First-principles data

| crystal | system | theory | remark | result |
|---|---|---|---|---|
| unsupported 6-cation-layer HfO2 (101) slab cleaved from the tetragonal P42/nmc phase | indexed on a 3.6 × 3.6 × 5.2 Å cell, bare, doped with 2 N for O and 1 O vacancy per 45 Å² cell, dopants in the second cation layer | LDA on r²SCAN+rVV10 geometries | not checked against measurements; the doped film is only metastable | solution energy (taking up NH3 and giving off H2O) 2.366 eV per N; change on doping in the vacuum-level step (face near the dopants minus far face) -0.92 eV |
| isolated slab with 6 metal-atom layers built from bulk P21/c Hf0.5Zr0.5O2 in the (-111) orientation | Hf and Zr in alternate planes, bare, doped with 2 N for O and 1 O vacancy per 44 Å² cell, dopants in the second cation layer | one-shot HSE06 on r²SCAN+rVV10 orbitals and geometries | not checked against measurements; includes a move of the O vacancy to the surface | solution energy (taking up NH3 and giving off H2O) 2.567 eV per N |